Calculated properties

DFT-LDA gives CsNaMgCdBi2 (Pmm2) a volume of 33.8 Å³ per atom. PET-OMat-S (machine-learned potential) gives Hf3TaSiGe (C2) a volume of 18.4 Å³ per atom. mBJ gives LiSr2AuO4 (P4/mmm) (+2% biaxial strain in the (001) plane) a hole mass (harmonic mean over directions) of 1.617 m_e. PET-OMAD-S (machine-learned potential) predicts that Al2Ga2PAs3 (F-43m) has an energy of formation of -0.39 eV per atom.